{"formula": "VCaO3", "sg": "Cmcm", "xc": "HSE", "calculated electronic band gap [eV]": 3.80}